Simulation summary

Within r2SCAN meta-GGA, WC in #187 (WC-type phase, compressed in the [10-10] direction under uniaxial stress conditions) (remark: past the first instability in r2SCAN) is found to have a strain perpendicular to both the compression axis and [-12-10] at 16% axial shortening of 0.4 %, a strain perpendicular to both the compression axis and [-12-10] at 17% axial shortening of 0.0 % and a strain perpendicular to both the compression axis and [-12-10] at 18% axial shortening of -0.6 %.
An ordered alloy with As on 1 of 16 Ge sites in Ge in Fd-3m (neutral Ge15As cell of symmetry F-43m, in tension along [111], other stresses relaxed) was studied in r2SCAN meta-GGA, where its ε_trans along [1-10] at ε_axial = +1% equals -0.2 %, its ε_trans along [1-10] at ε_axial = +2.5% equals -0.5 %, its ε_trans along [1-10] at ε_axial = +5% equals -1.0 %, its ε_trans along [1-10] at ε_axial = +7.5% equals -1.2 %, its ε_trans along [1-10] at ε_axial = +10% equals -1.5 % and its ε_trans along [1-10] at ε_axial = +12.5% equals -1.7 %.
Within r2SCAN meta-GGA, an ordered alloy with W substituting for 1 of 16 Cu atoms in Cu in #225 (charge-neutral Cu15W supercell (Im-3m) under uniaxial tensile stress along [110]) is found to have an ε_trans along [001] at ε_axial = +1% of -0.9 %, an ε_trans along [001] at ε_axial = +2.5% of -2.3 %, an ε_trans along [001] at ε_axial = +5% of -4.9 %, an ε_trans along [001] at ε_axial = +6.2% of -6.4 %, an ε_trans along [001] at ε_axial = +6.9% of -7.2 % and an ε_trans along [001] at ε_axial = +7.5% of -7.9 %.
Within r2SCAN meta-GGA, Al3Sc in #221 (L12-ordered, fully relaxed [211] tensile test) is found to have an ε_trans along [01-1] at ε_axial = +15% of -1.6 %.
An ordered alloy with Se on 1 of 16 Mo sites in Mo in Im-3m (neutral Mo15Se cell of symmetry Pm-3m, in tension along [100], other stresses relaxed) was studied in r2SCAN meta-GGA, where its strain perpendicular to both the pulling direction and [010] at 13.3% axial extension equals -4.0 %, its strain perpendicular to both the pulling direction and [010] at 15% axial extension equals -4.6 % and its strain perpendicular to both the pulling direction and [010] at 17.5% axial extension equals -5.9 %.
Within r2SCAN meta-GGA, an ordered alloy with N substituting for 1 of 8 As atoms in GaAs in #216 (charge-neutral Ga8As7N cell with F-43m symmetry, under [111] uniaxial tensile stress, remaining stresses zero) (remark: the structure may change to another form before the highest stress) is found to have an ε_trans along [1-10] at ε_axial = +20.3% of -1.4 % and an ε_trans along [1-10] at ε_axial = +21.6% of -1.4 %.